Calculated properties

RPBE predicts that Si substituting for Al at the coincidence interface of RuAl(110) with Ti-terminated TiN(111) (one solute atom per 1.64 nm², matched at 13:21 surface cells, rotated by 11.3°, TiN strained by 1.7% and -1.2%) (remark: not checked against measurements; an idealized interface, with no sites tried inside the TiN) has a segregation energy from a substitutional site in bulk RuAl (negative if bound) (most stable site) of -0.28 eV.
r²SCAN predicts that copper atom replacing ruthenium at the Σ3 [1-10](111) symmetric tilt grain boundary in RuAl of CsCl type (solute coverage of one atom per 0.62 nm²) (remark: not checked against measurements) has a segregation energy from a substitutional site in bulk RuAl (negative if bound) (most stable site) of 0.17 eV.
r²SCAN predicts that Cl substituting for Al at the metastable form of the coincidence interface of RuAl(110) with O-terminated α-quartz SiO2(0001) (1 solute per 1.26 nm², 10:6 surface unit cell match, twist angle 0°, SiO2 strain 1.1% and -1%) (remark: not checked against measurements; an idealized interface, with no sites tried inside the SiO2; the partner has distorted; the clean interface may be only metastable; may not be fully relaxed; the host has moments that may be an artifact; the interface was relaxed in a higher electronic state; the solute relaxes over 1 Å off that site) has a segregation energy from a substitutional site in bulk RuAl (negative if bound) (most stable site) of -4.30 eV.
r²SCAN predicts that Cl on the Al site at the coincidence interface between RuAl(110) and Ta-terminated TaN(0001) in the WC structure (solute occupying an Al site 3.4 Å from the interface plane, one per 1.51 nm², surface cells matched 6:10, rotated by 24.7°, TaN strained 1.6% and -0.5%) (remark: not checked against measurements; an idealized interface, with no sites tried inside the TaN) has a segregation energy from a substitutional site in bulk RuAl (negative if bound) of -0.27 eV.
r²SCAN gives substitutional Al on the Ru site at the RuAl(110)/Ti(0001) coincidence interface (substituting on the most compressed Ru site, one antisite atom per 1.26 nm², matched at 10:18 surface cells, rotated by 5.3°, Ti strained by -2.2% and -4.2%) (remark: not checked against measurements; an idealized interface, with no sites tried inside the Ti; a lower structure may exist; a lower, rearranged form isn't counted) a segregation energy from a substitutional site in bulk RuAl (negative if bound) of 0.19 eV.